diamond cubic Si (space group Fd-3m), interstitial Re, charge -1, spin 1, about Td symmetry, nucleus: Si with 4 Si at 2.31 to 2.39 Å and 1 Re at 2.46 Å, 2.46 Å from the atom with the most spin, mean of 4 alike by r2SCAN on HSE06 geometries (remark: sensitive to the k-mesh; the isotropic part lacks core polarization) -> ²⁹Si isotropic hyperfine coupling constant -14.4 MHz, silicon-29 dipolar hyperfine coupling constant (A∥ − A_iso)/2 4.71 MHz
Si2N2O (space group Cmc21), Ge on Si's site, charge -1, spin 1/2, about C1 symmetry, nucleus: Si with 1 O at 1.64 Å and 3 N at 1.67 to 1.73 Å, 3.01 Å from the atom with the most spin by DD-PBE0 on HSE06 geometries (remark: this charge is never the stable one; the isotropic part lacks core polarization) -> ²⁹Si isotropic hyperfine coupling constant 7.62 MHz, silicon-29 dipolar hyperfine coupling constant (A∥ − A_iso)/2 -1.12 MHz
4H-SiC (space group No. 186), Cl-for-C substitution, 4H polytype, charge 0, spin 1/2, on the hexagonal site of C, about Cs symmetry, nucleus: Si with 4 C at 1.89 to 1.90 Å and 1 Si at 2.64 Å, 2.64 Å from the atom with the most spin by r2SCAN on HSE06 geometries (remark: the isotropic part lacks core polarization) -> ²⁹Si isotropic hyperfine coupling constant -22.3 MHz, silicon-29 dipolar hyperfine coupling constant (A∥ − A_iso)/2 -0.96 MHz
beta-Si3N4, interstitial H, charge 0, spin 1/2, about C3h symmetry, nucleus: Si with 4 N at 1.73 to 1.74 Å, 3.96 Å from the atom with the most spin, mean of 6 alike by r2SCAN on HSE06 geometries (remark: this charge is never the stable one; the isotropic part lacks core polarization) -> ²⁹Si isotropic hyperfine coupling constant 0.60 MHz, silicon-29 dipolar hyperfine coupling constant (A∥ − A_iso)/2 -0.21 MHz
alpha-quartz SiO2, N–N defect pair (N_O–N_O), charge -1, spin 1/2, about C1 symmetry, nucleus: Si with 1 N at 1.63 Å and 3 O at 1.64 to 1.65 Å, 3.56 Å from the atom with the most spin by PBEsol on HSE06 geometries (remark: HSE06, which gave the structure, may spread the hole too far; the isotropic part lacks core polarization) -> ²⁹Si isotropic hyperfine coupling constant 11.2 MHz, silicon-29 dipolar hyperfine coupling constant (A∥ − A_iso)/2 -2.31 MHz
zinc-blende SiGe, interstitial Fe, an ordered alloy, charge 0, spin 1, about Td symmetry, nucleus: Si with 4 Ge at 2.40 to 2.42 Å and 1 Fe at 2.42 Å, 2.42 Å from the atom with the most spin, mean of 4 alike by PBEsol on HSE06 geometries (remark: the isotropic part lacks core polarization) -> ²⁹Si isotropic hyperfine coupling constant 5.75 MHz, silicon-29 dipolar hyperfine coupling constant (A∥ − A_iso)/2 1.74 MHz